Simulation summary

[HSE06] SnSi2O6 (Ima2, No. 46) (remark: doubtful: it includes the strain energy of another functional's geometry): ΔE_mix vs. Ibam SiO2 and Ibam SnO2 = 35.84 meV/atom